MgMn2P2O8F2 in P1, triclinic by PBEsol+DMFT → largest local d moment surviving at long times in the paramagnet 3.929 Bohr magnetons, largest instantaneous d-electron local moment 4.001 Bohr magnetons
MoNiP in Pnma, orthorhombic, Cr_Mo, 1 in 8 by PBEsol+DMFT → largest local d moment surviving at long times in the paramagnet 2.565 Bohr magnetons, largest instantaneous d-electron local moment 3.057 Bohr magnetons
BaCoTe2O8 in C2/m, monoclinic by PBEsol+DMFT → largest local d moment surviving at long times in the paramagnet 2.856 Bohr magnetons, largest instantaneous d-electron local moment 2.885 Bohr magnetons
Fe5Si in P-3m1, trigonal, Sn_Si, 1 in 6 by PBEsol+DMFT → largest local d moment surviving at long times in the paramagnet 2.224 Bohr magnetons, largest instantaneous d-electron local moment 2.542 Bohr magnetons
CrAg3S4 in I-42m, tetragonal, Sb_S, 1 in 16 by PBEsol+DMFT → largest local d moment surviving at long times in the paramagnet 1.784 Bohr magnetons, largest instantaneous d-electron local moment 2.460 Bohr magnetons
stannite-type CZTS, Nb_Sn, 1 in 4 by PBEsol+DMFT → largest local d moment surviving at long times in the paramagnet 0.925 Bohr magnetons, largest instantaneous d-electron local moment 1.794 Bohr magnetons
NbTi2C3 in P-3m1, trigonal, neutral V_C (next to 3 Nb and 3 Ti), 24-atom cell by PBEsol+DMFT → largest local d moment surviving at long times in the paramagnet 0.071 Bohr magnetons, largest instantaneous d-electron local moment 1.657 Bohr magnetons
NiCu3Al4 in Cmmm, orthorhombic by PBEsol+DMFT → largest local d moment surviving at long times in the paramagnet 0.025 Bohr magnetons, largest instantaneous d-electron local moment 0.899 Bohr magnetons, quasiparticle mass enhancement 1/Z 1.025